Computed values

formula; case; method; remark; bond length O-H [Å]; bond length O-Si [Å]; bond length O-Zr (to the adsorbate) [Å]
α-cristobalite SiO2(101) surface with 4.9 single silanol groups per nm²; "surface O atom (bonded to H and Si, and to Zr of the adsorbate; level with the adsorbate-free surface's top heavy atom) beside the adsorbed product of the step O-Zr(NMe2)3* + NH3 → O-Zr(NH2)(NMe2)2* + HNMe2 (earlier: Zr(NMe2)4 binds at O-H and loses NMe2 as HNMe2), surface concentration Γ = 0.61 nm⁻²"; r²SCAN+rVV10; the product may have lower forms; 0.97; 1.65; 2.56